First-principles data

crystal & case & method & remark & result \\
\hline
RuH(PF3)2/Ru(0001) & - & optB88-vdW//rev-vdW-DF2 & the same calculation in rev-vdW-DF2 missed its lab check; a bond is so stretched that an adsorbate may be little more than its pieces; a ligand is bound by another atom than usual; some starts fell apart, so it may be short-lived & formation energy (against Ru(s), HF(g), PH3(g) and H2(g)) -5.29 eV \\
SiH2I/Mo(321) & - & optB88-vdW//rev-vdW-DF2 & the same calculation in rev-vdW-DF2 missed its lab check; some starts fell apart, so it may be short-lived & formation energy (against SiH4(g), HI(g) and H2(g)) -2.68 eV \\
O_i in amorphous InGaZnO4 with a low mass density of 5.24 g/cm³ & site with a peroxide local minimum at q = 0, O–cation distances 2.14 Å (In) and 2.15 Å (In) at one end, 2.04 Å (Zn) and 2.28 Å (In) at the other, E_F = E_VBM + E_g, w.r.t. ½O2 & DD-PBE0 & a learned potential made the glass; not checked against measurements, and a related check on crystals missed; a single hole may be bound too weakly; one site in one model & formation energy (charge -1) -0.25 eV \\
H* on Rh(111) with 13.9 pre-adsorbed H* per nm² & cell cross-section 1.01 nm^2 & rev-vdW-DF2 & this method missed its lab check on clean surfaces & formation energy (against H2(g)) -0.47 eV; change in adsorption energy from the clean surface (positive if weaker) 0.05 eV \\